Within r²SCAN, monoclinic (P21/c) ZrO2 with N on 1.56% of the anion sites and Cl on 1.56% of the anion sites (stress-free, Zr32O62NCl cell) (remark: not checked against measurements) is found to have an energy relative to the polar Pca21 phase of -52.9 meV per formula unit. Within GGA-PBEsol, non-polar orthorhombic (Pbcn) HfO2 with Ba on 6.25% of the cation sites and Mo on 6.25% of the cation sites (stress-free, one quasi-random Hf28Ba2Mo2O64 cell) (remark: not checked against measurements) is found to have an energy relative to the polar Pca21 phase of 9.8 meV per formula unit. Within HSE06 on r2SCAN+rVV10 geometries, Gd/F co-substituted tetragonal HfO2 of space group P42/nmc, with Gd on 12.5% of cation sites and F on 6.25% of anion sites (stress-free, one quasi-random Hf28Gd4O60F4 cell) (remark: the same calculation in r2SCAN+rVV10 missed its lab check; the tetragonal cell is distorted, and is tetragonal only on average) is found to have an energy relative to the polar Pca21 phase of 29.1 meV per formula unit. La-V co-doped m-HfO2 (P21/c), 6.25 cat% La and 6.25 cat% V (stress-free, one quasi-random Hf28La2V2O64 cell) was studied in HSE06 on r2SCAN+rVV10 geometries (remark: not checked against measurements), where its energy relative to the polar Pca21 phase equals -51.0 meV per formula unit. tetragonal (P42/nmc) Hf0.5Zr0.5O2 with Al on 9.38% of the cation sites and V on 9.38% of the cation sites (stress-free, one quasi-random Hf13Zr13Al3V3O64 cell) was studied in r2SCAN+rVV10 (remark: this method missed its lab check; the tetragonal cell is distorted, and is tetragonal only on average), where its energy relative to the polar Pca21 phase equals -48.5 meV per formula unit. antipolar Pbca-HfO2 with 3.12% of the host cations replaced by yttrium and 3.12% by phosphorus (stress-free, one quasi-random Hf30YPO64 cell) was studied in r²SCAN (remark: not checked against measurements), where its energy relative to the polar Pca21 phase equals 0.7 meV per formula unit. t-phase HfO2 (space group P42/nmc) with 3.12 cation% Sr and 6.25 cation% Ta (stress-free, one quasi-random Hf29Ta2SrO64 cell) was studied in LDA (remark: the same calculation in r2SCAN+rVV10 missed its lab check; the tetragonal cell is distorted, and is tetragonal only on average), where its energy relative to the polar Pca21 phase equals 40.9 meV per formula unit. nonpolar orthorhombic Pbcn HfO2 co-doped with 6.25% Al on the cation sublattice and 3.12% H on the anion sublattice (stress-free, one quasi-random Hf30Al2O62H2 cell) was studied in r2SCAN+rVV10 (remark: not checked against measurements), where its energy relative to the polar Pca21 phase equals 60.0 meV per formula unit. Within r2SCAN+rVV10, Si-Ti co-doped m-HfO2 (P21/c), 6.25 cat% Si and 6.25 cat% Ti (stress-free, one quasi-random Hf28Si2Ti2O64 cell) (remark: not checked against measurements; the polar phase is strongly distorted; a more distorted form of the stress-free monoclinic phase is lower) is found to have an energy relative to the polar Pca21 phase of -30.0 meV per formula unit. Within GGA-PBEsol, antipolar Pbca-HfO2 with 12.5% of the host cations replaced by scandium and 6.25% by tungsten (stress-free, one quasi-random Hf26Sc4W2O64 cell) (remark: not checked against measurements) is found to have an energy relative to the polar Pca21 phase of -10.3 meV per formula unit. non-polar orthorhombic (Pbcn) HfO2 with Sr on 3.12% of the cation sites and Nb on 6.25% of the cation sites (stress-free, one quasi-random Hf29Nb2SrO64 cell) was studied in r2SCAN+rVV10 (remark: not checked against measurements), where its energy relative to the polar Pca21 phase equals 59.9 meV per formula unit. Within r²SCAN, P21/c-phase HfO2 with 6.25% of the cation sites taken by La and 3.12% of the anion sites taken by H (stress-free, one quasi-random Hf30La2O62H2 cell) (remark: not checked against measurements) is found to have an energy relative to the polar Pca21 phase of -31.3 meV per formula unit.